## tetragonal RbNaMg2Bi2 [P4mm]
GGA-PBEsol results
remark: without LO-TO splitting
highest-frequency Γ mode without LO–TO splitting: 251 cm⁻¹

## hexagonal chromium diphosphide [P6_3/mmc]
SOGGA11 results
wavenumber of the lowest-lying optical phonon at the Brillouin zone centre (negative if imaginary): 108.0 cm⁻¹

## monoclinic SrCaLi2HfSe5 [Cm]
rev-vdW-DF2 results
average volume per atom: 23.6 Å^3/atom

## D022 VNi3 [I4/mmm], +1.6% uniaxial strain along [001]
r²SCAN results
average DOS within approximately ±0.2 eV of the Fermi level: 0.642 states/eV per atom
avg. Fermi velocity vF: 2.889 10⁵ m/s
strain energy: 1.953 meV atom⁻¹
uniaxial stress (tension positive): 3.407 GPa